Computed values

Formula  Symmetry  Theory  V/N [Å3/atom]
CdZn4S3Se2  I-4m2  DFT-PBEsol  21.5